First-principles data

Formula & Space group & Case & Theory & Remark & Result \\
\hline
SrSnO3 & Cmcm & N on O's site, site 8f at 0 0.37 0.55 & HSE06 & - & transition level above valence band (0/-1) 2.71 eV; transition level below conduction band (0/-1) 1.42 eV \\
SZr(111) surface & #129 & S termination above Zr & r²SCAN & - & work function 3.11 eV \\
GaGeHSr(01-11) surface & #156 & H termination above Ge, from the bulk band edges & HSE06 & - & ionization potential 4.21 eV \\
F8O2SbTc(010) surface & #14 & O (out of SbOF2) termination above F, Tc, half a layer of O2F2, 2 F, 2 F, SbF2 (out of SbOF2) and SbOF2, from the bulk band edges & r2SCAN+rVV10 & - & ionization potential 9.16 eV \\
monoclinic Ga2O3 & - & complex of a fluorine atom occupying an oxygen lattice site and a tin atom occupying a gallium lattice site & HSE06 & - & binding energy (positive if they attract) (Fermi level at the host's own trapped hole's level) -0.77 eV; binding energy (positive if they attract) (Fermi level at mid-gap) -0.77 eV; binding energy (positive if they attract) (Fermi level at the conduction band's bottom) 0.01 eV; binding energy (positive if they attract) (between neutral defects) 0.01 eV \\
wurtzite ZnO & P63mc & As on O's site & r2SCAN with HSE06 band edges & further charges may be stable & unpaired electrons (charge +3) 0.00; unpaired electrons (charge +1) 2; unpaired electrons (charge 0) 1; unpaired electrons (charge -1) 0.00 \\
C2MoTi & #160 & neutral carbon vacancy, 3a site (0, 0, 0.42), C-rich conditions & r²SCAN & - & unrelaxed formation energy 2.29 eV; change of net moment 0.0 μB \\
Cu2O7Sr4 & #14 & lithium atom occupying a strontium lattice site, atomic position 4e: 0.29, 0.22, 0.21 & HSE06 & further charges may be stable & transition level above valence band (+1/-1) 0.73 eV; transition level below conduction band (+1/-1) 1.45 eV \\
C2H6O6P2Pu & #14 & - & r2SCAN+rVV10 & - & exfoliation energy 13.2 meV/Å²; exfoliation energy 19 meV/atom; layer ionisation energy 5.84 eV \\
α-Al2O3 & #167 & complex of a carbon atom occupying an oxygen lattice site and a zirconium atom occupying an aluminum lattice site & PBE0 & C_O–Zr_Al(+4) may not be converged; the host may rearrange around C_O–Zr_Al(+4) & binding energy (positive if they attract) (C_O(+3) + Zr_Al(+1) → C_O–Zr_Al(+4)) -1.07 eV \\
Ca2InIr2(001) surface & #71 & Ca termination above Ir2In & r²SCAN & - & tensile surface stress averaged over directions 1.5 N/m \\
Ca2Ge0.625Si0.375O4 & #62 & chemically disordered alloy & r²SCAN & - & formation energy -3.00 eV per atom \\
sinoite (N2OSi2) & - & complex of nitrogen on the oxygen site and oxygen on the nitrogen site & r²SCAN & - & metastable transition level above valence band (0/-1) 4.94 eV; metastable transition level above valence band (-1/-2) 3.77 eV \\
O5Sn2Zn & #63 & iron atom occupying a tin lattice site, at the defect's most favorable μ limit & r2SCAN with HSE06 band edges & further charges may be stable & formation energy with Fermi level in mid gap 0.92 eV \\
CSc(210) surface & #62 & C termination above Sc & r²SCAN & - & tensile surface stress averaged over directions 0.6 N/m \\
GexPt1−xTe (x = 0.933) & #160 & chemically disordered alloy & r2SCAN+rVV10 & - & volume 26.3 Å³ per atom \\